{"formula": "Y2BiTe", "sg": "R-3m", "case": "Se substituting for Te, 1 in 7", "xc": "DFT-PBEsol", "density of states within about 0.4 eV of the Fermi level [states/eV per atom]": 0.414}